DFT results

According to r2SCAN+rVV10, the reaction H2O(g) → OH* + H* (dissociative adsorption; OH goes to the Ga rest atom and H to the Ga adatom) at an adatom and the nearest rest atom (bare Ga and bare Ga) on GaN (0001) surface, 2×2, Ga adatoms, otherwise adsorbate-free (surface supercell of 1.05 nm²) (remark: this method missed its lab check on barriers) has a surface reaction barrier from the adsorbed reactant, E_act of 0.65 eV, an apparent barrier referenced to separated reactants of -0.74 eV and a reverse activation energy of 1.01 eV.